α-cristobalite SiO2(101) with 4.9 × 10¹⁴ F atoms per cm², ligand transfer F* + Al(C2H5)3 → C2H5* + AlF(C2H5)2, which hands C2H5 to a top Si atom (originally bonded to 3 O and 1 F), 1.63 nm² cell; transition-state theory on r²SCAN+rVV10 (remark: this method missed its lab check on barriers; a higher saddle may lie on the way); log10 of the kinetic constant in s⁻¹ for the adsorbed molecule passing over the barrier at 150 °C: 2.9; log10 of the kinetic constant in s⁻¹ for the adsorbed molecule passing over the barrier at 250 °C: 4.5; log10 of the kinetic constant in s⁻¹ for the adsorbed molecule passing over the barrier at 350 °C: 5.7